We ran transition-state theory with Eckart tunneling on PW6B95-D3(BJ)//ωB97X-D3(BJ) on the gas-phase protolysis HfCl4 + HCOOH → Hf(HCOO)Cl3 + HCl (remark: the same calculation in ωB97M-V missed its lab check on rates) and found that its log10 of the rate constant in cm³ molecule⁻¹ s⁻¹ (100 °C, high-pressure limit) is -15.5, its log10 of the rate constant in cm³ molecule⁻¹ s⁻¹ (200 °C, high-pressure limit) is -15.1, its log10 of the rate constant in cm³ molecule⁻¹ s⁻¹ (300 °C, high-pressure limit) is -14.8 and its log10 of the rate constant in cm³ molecule⁻¹ s⁻¹ (400 °C, high-pressure limit) is -14.6. We ran transition-state theory with Eckart tunneling on ωB97M-V//ωB97X-D3(BJ) on the gas-phase protolysis WCl6 + HN(CH3)2 → W(N(CH3)2)Cl5 + HCl (remark: this method missed its lab check on rates) and found that its log10 of the rate constant in cm³ molecule⁻¹ s⁻¹ (100 °C, high-pressure limit) is -24.5, its log10 of the rate constant in cm³ molecule⁻¹ s⁻¹ (200 °C, high-pressure limit) is -22.4, its log10 of the rate constant in cm³ molecule⁻¹ s⁻¹ (300 °C, high-pressure limit) is -21.0 and its log10 of the rate constant in cm³ molecule⁻¹ s⁻¹ (400 °C, high-pressure limit) is -20.0. We ran transition-state theory with Eckart tunneling on r2SCAN-D4//ωB97X-D3(BJ) on the gas-phase reaction SiCl3(CH2CH2CH3) + Si(OCH3)(OSiH3)3 → Si(OSiH3)3(OSiCl2(CH2CH2CH3)) + CH3Cl (second reactant: a molecular model of a methoxy group; surface modeled: silica) (remark: not checked against measurements) and found that its log10 of the rate constant in cm³ molecule⁻¹ s⁻¹ (100 °C, high-pressure limit) is -48.1, its log10 of the rate constant in cm³ molecule⁻¹ s⁻¹ (200 °C, high-pressure limit) is -41.6, its log10 of the rate constant in cm³ molecule⁻¹ s⁻¹ (300 °C, high-pressure limit) is -37.3 and its log10 of the rate constant in cm³ molecule⁻¹ s⁻¹ (400 °C, high-pressure limit) is -34.2. We ran transition-state theory with Eckart tunneling on PW6B95-D3(BJ)//ωB97X-D3(BJ) on the gas-phase reaction HfCpCl3 + Si(NH2)3 → HfCpCl2 + SiCl(NH2)3 (second reactant: a molecular model of a K centre, which is a threefold Si with an unpaired electron; surface modeled: silicon nitride) (remark: not checked against measurements; another of the model's groups binds in the highest saddle, which may lie too low; a far lower saddle may exist; overstated, as the saddle lies below the reactants; strong spin-orbit coupling is left out) and found that its log10 of the rate constant in cm³ molecule⁻¹ s⁻¹ (100 °C, high-pressure limit) is -15.3, its log10 of the rate constant in cm³ molecule⁻¹ s⁻¹ (200 °C, high-pressure limit) is -15.7, its log10 of the rate constant in cm³ molecule⁻¹ s⁻¹ (300 °C, high-pressure limit) is -15.9 and its log10 of the rate constant in cm³ molecule⁻¹ s⁻¹ (400 °C, high-pressure limit) is -16.0. We ran transition-state theory with Eckart tunneling on ωB97M-V//ωB97X-D3(BJ) on the gas-phase ligand exchange MoOCl4 + SiH(CH3)3 → MoH(O)Cl3 + SiCl(CH3)3 (remark: not checked against measurements) and found that its log10 of the rate constant in cm³ molecule⁻¹ s⁻¹ (100 °C, high-pressure limit) is -21.2, its log10 of the rate constant in cm³ molecule⁻¹ s⁻¹ (200 °C, high-pressure limit) is -19.8, its log10 of the rate constant in cm³ molecule⁻¹ s⁻¹ (300 °C, high-pressure limit) is -19.0 and its log10 of the rate constant in cm³ molecule⁻¹ s⁻¹ (400 °C, high-pressure limit) is -18.3. When the gas-phase reaction of Ru(CO)₄ with Si₂H₆ giving the oxidative-addition product Ru(SiH₃)₂(CO)₄ is calculated with transition-state theory with Eckart tunneling on r2SCAN-D4//ωB97X-D3(BJ) (remark: the same calculation in ωB97M-V missed its lab check on rates; overstated, as the saddle lies below the reactants; may be far slower at low pressure), the log10 of the rate constant in cm³ molecule⁻¹ s⁻¹ (100 °C, high-pressure limit) is -12.9, the log10 of the rate constant in cm³ molecule⁻¹ s⁻¹ (200 °C, high-pressure limit) is -13.4, the log10 of the rate constant in cm³ molecule⁻¹ s⁻¹ (300 °C, high-pressure limit) is -13.7 and the log10 of the rate constant in cm³ molecule⁻¹ s⁻¹ (400 °C, high-pressure limit) is -13.8. We ran transition-state theory with Eckart tunneling on r2SCAN-D4//ωB97X-D3(BJ) on the gas-phase proton-transfer reaction TiCl₄ + HI → TiCl₃I + HCl (remark: the same calculation in ωB97M-V missed its lab check on rates) and found that its log10 of the rate constant in cm³ molecule⁻¹ s⁻¹ (100 °C, high-pressure limit) is -19.8, its log10 of the rate constant in cm³ molecule⁻¹ s⁻¹ (200 °C, high-pressure limit) is -18.2, its log10 of the rate constant in cm³ molecule⁻¹ s⁻¹ (300 °C, high-pressure limit) is -17.1 and its log10 of the rate constant in cm³ molecule⁻¹ s⁻¹ (400 °C, high-pressure limit) is -16.3. We ran transition-state theory with Eckart tunneling on r2SCAN-D4//ωB97X-D3(BJ) on the gas-phase oxygen transfer Ru(tmm)(CO)2 + N2O → RuO(tmm)(CO)2 + N2 (tmm: trimethylenemethane) (remark: the same calculation in ωB97M-V missed its lab check on rates; needs a change of spin, so may be far slower) and found that its log10 of the rate constant in cm³ molecule⁻¹ s⁻¹ (100 °C, singlet path, high-pressure limit) is -27.5, its log10 of the rate constant in cm³ molecule⁻¹ s⁻¹ (200 °C, singlet path, high-pressure limit) is -24.4, its log10 of the rate constant in cm³ molecule⁻¹ s⁻¹ (300 °C, singlet path, high-pressure limit) is -22.3 and its log10 of the rate constant in cm³ molecule⁻¹ s⁻¹ (400 °C, singlet path, high-pressure limit) is -20.8. When the gas-phase reaction Al(CH3CH(CH3)O)(CH3)2 + Si(OOH)(OSiH3)3 → Al(OOSi(OSiH3)3)(CH3CH(CH3)O)(CH3) + CH4 (second reactant: a molecular model of a hydroperoxide; surface modeled: silica) is calculated with transition-state theory with Eckart tunneling on ωB97M-V//ωB97X-D3(BJ) (remark: not checked against measurements; another of the model's groups binds in the highest saddle, which may lie too low; overstated, as the saddle lies below the reactants), the log10 of the rate constant in cm³ molecule⁻¹ s⁻¹ (100 °C, high-pressure limit) is -16.3, the log10 of the rate constant in cm³ molecule⁻¹ s⁻¹ (200 °C, high-pressure limit) is -16.9, the log10 of the rate constant in cm³ molecule⁻¹ s⁻¹ (300 °C, high-pressure limit) is -17.2 and the log10 of the rate constant in cm³ molecule⁻¹ s⁻¹ (400 °C, high-pressure limit) is -17.4. When the gas-phase oxidative addition MoBr4 + H2 → MoH2Br4 is calculated with transition-state theory with Eckart tunneling on r2SCAN-D4//ωB97X-D3(BJ) (remark: the same calculation in ωB97M-V missed its lab check on rates; part of the path wasn't followed, so the barrier may be higher; needs a change of spin, so may be far slower; may be far slower at low pressure; a path in another spin may be far faster), the log10 of the rate constant in cm³ molecule⁻¹ s⁻¹ (100 °C, singlet path, high-pressure limit) is -34.5, the log10 of the rate constant in cm³ molecule⁻¹ s⁻¹ (200 °C, singlet path, high-pressure limit) is -29.7, the log10 of the rate constant in cm³ molecule⁻¹ s⁻¹ (300 °C, singlet path, high-pressure limit) is -26.6 and the log10 of the rate constant in cm³ molecule⁻¹ s⁻¹ (400 °C, singlet path, high-pressure limit) is -24.3. When the oxidative addition (OA) of gaseous NH₃ to gaseous Ir(acac)(CO)₂ giving gaseous IrH(acac)(NH₂)(CO)₂ (acac: acetylacetonate) is calculated with transition-state theory with Eckart tunneling on PW6B95-D3(BJ)//ωB97X-D3(BJ) (remark: the same calculation in ωB97M-V missed its lab check on rates; may be far slower at low pressure), the log10 of the rate constant in cm³ molecule⁻¹ s⁻¹ (100 °C, high-pressure limit) is -35.7, the log10 of the rate constant in cm³ molecule⁻¹ s⁻¹ (200 °C, high-pressure limit) is -30.8, the log10 of the rate constant in cm³ molecule⁻¹ s⁻¹ (300 °C, high-pressure limit) is -27.5 and the log10 of the rate constant in cm³ molecule⁻¹ s⁻¹ (400 °C, high-pressure limit) is -25.1. When the homogeneous gas-phase reaction in which Si(CH₃)₃(N(CH₃)₂) exchanges a ligand with AlH₃ to yield SiH(CH₃)₂(N(CH₃)₂) and AlH₂(CH₃) is calculated with transition-state theory with Eckart tunneling on PBE0-D3(BJ)//ωB97X-D3(BJ) (remark: not checked against measurements), the log10 of the rate constant in cm³ molecule⁻¹ s⁻¹ (100 °C, high-pressure limit) is -24.1, the log10 of the rate constant in cm³ molecule⁻¹ s⁻¹ (200 °C, high-pressure limit) is -22.3, the log10 of the rate constant in cm³ molecule⁻¹ s⁻¹ (300 °C, high-pressure limit) is -21.0 and the log10 of the rate constant in cm³ molecule⁻¹ s⁻¹ (400 °C, high-pressure limit) is -20.1.